Calculated properties

Sn<sub>2</sub>HfS<sub>4</sub>Se<sub>2</sub> (space group C2/m, monoclinic), 2D sheet, 1-layer
functional: optB86b-vdW
electron affinity χ: 5.7 eV

PbAgLa (space group P6<sub>3</sub>mc, hexagonal), (11-20) surface, 4.9 Å slab
functional: HISS+SOC
electron affinity χ: 3.6 eV

WMo4S4Se6, sheet
functional: WC
remark: doubtful
electron affinity χ: 4.2 eV

HgS (space group Pmn2<sub>1</sub>, orthorhombic), (100) surface, 9.6 Å slab
functional: HSEsol
electron affinity χ: 4.9 eV

CaThBr6 (space group Pmma), sheet, 2 layers
functional: SCAN+rVV10
remark: doubtful: the cell may not be fully relaxed
electron affinity χ: 4.2 eV

AlSiO<sub>3</sub>, (10-10)-oriented film, ca. 8 Å thick, in the ordered crystal's own setting, outermost O sites occupied by Te
functional: DFT-PBEsol
electron affinity χ: 3.0 eV

MgBa<sub>2</sub>B<sub>2</sub>S<sub>6</sub> (space group C2/m, monoclinic), (100) surface, 9.9 Å slab
functional: DFT (LDA)
electron affinity χ: 2.8 eV

LaSO (space group Cmce, orthorhombic), (110) surface, 8.0 Å slab
functional: PBEsol+D3(BJ)
electron affinity χ: 1.7 eV

VZr<sub>3</sub>Se<sub>8</sub> (space group R-3m, rhombohedral), 2D sheet, 1-layer
functional: HSE06+D3(BJ)
remark: doubtful
electron affinity χ: 5.5 eV

CdCa<sub>2</sub>Sb<sub>2</sub> (space group Pnma, orthorhombic), (010) surface, 6.9 Å slab
functional: DFT-HSE06
electron affinity χ: 3.6 eV

Lu<sub>2</sub>Ba<sub>3</sub>O<sub>6</sub> (space group I4/mmm, tetragonal), (101) surface, 12.6 Å slab
functional: DFT-r2SCAN
electron affinity χ: 1.1 eV

BiLi<sub>2</sub>CsBr<sub>6</sub> (space group R-3, rhombohedral), (11-20) surface, 6.9 Å slab
functional: HISS
electron affinity χ: 3.3 eV

Cu<sub>2</sub>SiS<sub>3</sub> (space group Cmc2<sub>1</sub>, orthorhombic), (100) surface, 16.2 Å slab
functional: HSEsol
electron affinity χ: 3.2 eV

Sr2CaI6, sheet
functional: DFT-r2SCAN
electron affinity χ: 2.5 eV

InSrBF<sub>6</sub> (space group P1, triclinic), 2D sheet, 2L
functional: vdW-DF
remark: doubtful
electron affinity χ: 5.3 eV

BiSc<sub>2</sub>SbO<sub>8</sub> (space group Cmmm, orthorhombic), (010) surface, 3.5 Å slab
functional: DFT-HSE06
electron affinity χ: 4.9 eV

orthorhombic GaLuO<sub>3</sub>, (001) surface, 10.3 Å slab
functional: DFT-r2SCAN
electron affinity χ: 3.3 eV

HfSSe (space group C2/c, monoclinic), 2D sheet, 1-layer
functional: rMS-RPBEl
electron affinity χ: 4.8 eV

CuLuSi (space group P6<sub>3</sub>/mmc, hexagonal), (11-20) surface, 4.1 Å slab
functional: DFT-HSE06
electron affinity χ: 3.6 eV

Si<sub>2</sub>CGe (space group Fmm2, orthorhombic), (110) surface, 13.0 Å slab
functional: DFT-HSE06
electron affinity χ: 4.3 eV

Ac<sub>2</sub>SiBr<sub>2</sub>, neutral silicon on the bromine site in a sheet, 35-atom simulation cell
functional: HISS
remark: doubtful
electron affinity χ: 3.8 eV

SrSiAs2 (space group I-42d), (110) surface, 7.5 Å film
functional: PBEsol+D3(BJ)
electron affinity χ: 2.8 eV

VAgK<sub>2</sub>S<sub>4</sub> (space group Fddd, orthorhombic), (010) surface, 16.1 Å slab
functional: HISS
electron affinity χ: 3.6 eV

Al<sub>2</sub>InN<sub>3</sub> (space group Cc, monoclinic), (010) surface, 9.7 Å slab
functional: r²SCAN+D3(BJ)
electron affinity χ: 3.6 eV

ZrYHCl (space group R3m, rhombohedral), (11-20) surface, 7.0 Å slab
functional: WC
electron affinity χ: 2.8 eV

GaAl4N2As3 (space group R3m), (11-20) surface, 3.7 Å film
functional: DFT-PBEsol
remark: doubtful: the cells may differ in a second way, such as a distortion that only some of them made, so their differences needn't come from the stated change
electron affinity χ: 3.7 eV

Zn<sub>2</sub>MgRb<sub>2</sub>Se<sub>4</sub> (space group C2/m, monoclinic), (010) surface, 4.0 Å slab
functional: HISS
electron affinity χ: 2.3 eV

ordered W<sub>0.5</sub>Mo<sub>0.5</sub>O<sub>3</sub> (space group Pm, monoclinic), 2D sheet, 2L
functional: HSEsol
remark: doubtful
electron affinity χ: 6.8 eV

ZnSrOTe (space group Cmc2<sub>1</sub>, orthorhombic), (100) surface, 4.2 Å slab
functional: r²SCAN+rVV10
electron affinity χ: 2.6 eV

ordered Cd<sub>0.8</sub>Zn<sub>0.2</sub>Se<sub>0.4</sub>Te<sub>0.6</sub> (space group Imm2, orthorhombic), (010) surface, 6.6 Å slab
functional: BEEF-vdW
electron affinity χ: 4.2 eV

Mn2GeSe4 (space group I-42m), (101) surface, 15.2 Å film
functional: MGGAC
remark: not the ground state
electron affinity χ: 4.8 eV

Sc<sub>2</sub>Sr<sub>2</sub>BaO<sub>6</sub> (space group I4/mmm, tetragonal), (101) surface, 4.0 Å slab
functional: DFT-PBEsol
electron affinity χ: 1.6 eV